Calculated properties

Er₃PaS₈Tl₃ [R3̄m, No. 166] | r²SCAN+rVV10 | ΔE to next VB (same spin) 1.23 eV
Bi₂SiY₅ [Pnma, No. 62] | r²SCAN+rVV10 | magnetic moment at the Si site -0.04 Bohr magnetons
CrGa₃Ru₄ [I4/mmm, No. 139] | DFT-r2SCAN | volume 13.4 Å3/atom
TiCo5Ga2 [I4/mmm] | DFT-r2SCAN | magnitude of the Ga quadrupole coupling constant 14.8 MHz | highest-frequency Ga NQR line 7.40 MHz
AgCl₂F₄Pd [P1̄, No. 2] | DFT-r2SCAN | volume 16.0 Å3/atom
At₆Fr₂GdK [Fm3̄m, No. 225] | r²SCAN+rVV10 | formation energy from the elements -1.43 eV/atom
K₅O₅Ta [C2/c, No. 15] | DFT-r2SCAN | closest Ta–O contact distance 1.92 Å | closest K–O contact distance 2.55 Å
aluminum monoselenide [C2/m, No. 12] | r²SCAN+rVV10 | average Bader charge of Se -1.51 e